- dichlorine hexoxide ((ClO2)ClO4) [P1, no. 1]: diffusion Monte Carlo on cohesion (with LDA's fixed nodes, against r2SCAN+rVV10) diffusion Monte Carlo correction to the cohesive energy -0.34 eV per atom
- Li2BeTeBr2 [R3m]: diffusion Monte Carlo on cohesion (with LDA's fixed nodes, against r2SCAN) diffusion Monte Carlo correction to the cohesive energy 0.04 eV per atom